DFT results

MgCd7Te8 (F-43m), interstitial Te, in the growth that favours it most by r2SCAN+rVV10 with HSE06 band edges → formation energy E_f of the defect with charge +2 for a Fermi level at the top of the valence band 1.31 eV, formation energy E_f of the defect with charge +1 for a Fermi level at the top of the valence band 1.50 eV, formation energy E_f of the defect with charge 0 for a Fermi level at the top of the valence band 1.89 eV
Hf3Te2 (I4/mmm), neutral vacancy on the hafnium sublattice, 4e site (0, 0, 0.41), under Hf-rich conditions by r2SCAN+rVV10 → formation energy without structural relaxation 2.77 eV
S4SnSr2 (Ama2), (1 1 0) slab, S-terminated, with 3 S beneath by r2SCAN+rVV10 → shift of the outer S atoms toward the vacuum, relative to the slab midplane -0.13 Å
monoclinic HfO2 (P21/c), Si on Hf's site next to Si on Hf's site by HSE06 (remark: some electrons of Si_Hf–Si_Hf(-4) may be the host's own; Si_Hf–Si_Hf(-4) may not be converged; some electrons of Si_Hf(-2) may be the host's own) → binding energy for E_F at the CBM (energy released on pairing) -0.37 eV
diamond-cubic C, interstitial nitrogen diffusion, neutral charge state, unpaired electrons: 1 by r²SCAN → migration barrier for 3D diffusion 1.92 eV
La4GeSb2Se (P2/m), (100) surface, ending in half a plane of SbSe over 2 La by r2SCAN+rVV10 → tensile surface stress τ averaged over in-plane directions -0.4 N/m
O1-NiO2 (P-3m1) by r2SCAN+rVV10 with HSE06 band edges → p-type doping limit above the VBM 1.28 eV, n-type doping limit (E_CBM − E_F) -1.13 eV
double perovskite GeLa2MgO6, vacancy on the lanthanum sublattice, optimal growth conditions for forming the defect by r2SCAN with HSE06 band edges → formation energy (E_F = E_g/2) -0.24 eV
BaO8P2Si (C2/m), praseodymium-for-barium substitution by r2SCAN with HSE06 band edges → N_unpaired (excluding 4f, q = +1) 0.00, N_unpaired (excluding 4f, q = 0) 1, N_unpaired (excluding 4f, q = -1) 0.00, N_unpaired (excluding 4f, q = -2) 1
Fe7O24P6 (P-1), (0 0 1) slab, O-terminated, with FeO beneath by r2SCAN+U → shift of the outer O atoms toward the vacuum, relative to the slab midplane 0.04 Å
Te (R-3), interstitial Cu, in the growth that favours it most by r2SCAN+rVV10 with HSE06 band edges (remark: further charges may be stable) → formation energy (E_F = E_g/2) 0.66 eV
rock salt MnO (Fm-3m), (1 0 0) slab, MnO-terminated, with MnO beneath by r2SCAN+U → computed E_g,surf 1.93 eV